## Cd<sub>3</sub>MgTe<sub>3</sub>Se [R3m]
DFT-PBEsol results
formation energy: -0.54 eV atom⁻¹

## NbRu3 [Pmm2]
hybrid DFT (HSE06) results
remark: doubtful: it includes the strain energy of another functional's geometry
formation energy: -0.11 eV atom⁻¹

## WZrSi [P-62m]
MACE-MPA-0 (machine-learned potential) results
formation energy: -0.60 eV atom⁻¹

## PtCa<sub>2</sub>LaBa [P4/mmm]
PET-OMat-S (machine-learned potential) results
formation energy: -0.47 eV atom⁻¹

## ZnHgCdS<sub>3</sub> [P3m1]
DFT (r2SCAN) results
formation energy: -0.65 eV atom⁻¹

## Ba4LiZn [P4/mmm]
vdW-DF-cx results
formation energy: -0.05 eV atom⁻¹

## Cs<sub>2</sub>TeBr<sub>4</sub>I<sub>2</sub> [I4/mmm]
hybrid DFT (HSE06) results
formation energy: -1.13 eV atom⁻¹

## Pb5S3Se2 [R-3m]
PET-MAD-S 1.6 (machine-learned potential) results
formation energy: -0.70 eV atom⁻¹

## ZrHfBr<sub>5</sub>Cl [Cm]
HSE06+D3(BJ) results
formation energy: -1.76 eV atom⁻¹

## Hf2Ta3NbC6 [P-3m1]
DFT-PBEsol results
formation energy: -0.81 eV atom⁻¹

## Cu2Co2PtNi [P4/mmm]
r2SCAN+rVV10 results
remark: doubtful: it includes the strain energy of another functional's geometry
formation energy: 0.06 eV atom⁻¹

## In<sub>4</sub>CdMgO<sub>8</sub> [F-43m]
DFT (r2SCAN) results
formation energy: -1.90 eV atom⁻¹

## MgCN<sub>2</sub> (magnesium carbodiimide) [R-3m]
DFT (LDA) results
remark: doubtful: it includes the strain energy of another functional's geometry
formation energy: -0.81 eV atom⁻¹
experimental value: formation enthalpy -252.3 kJ/mol

## ZrAg<sub>2</sub>K<sub>2</sub>Se<sub>4</sub> [C2/m]
MACE-MPA-0+D3(BJ) (machine-learned potential) results
formation energy: -0.97 eV atom⁻¹

## InGa3P2As2 [Cm]
hybrid DFT (HSE06) results
formation energy: -0.44 eV atom⁻¹

## Al<sub>4</sub>PAs<sub>2</sub>Sb [P-42m]
DFT (r2SCAN) results
formation energy: -0.52 eV atom⁻¹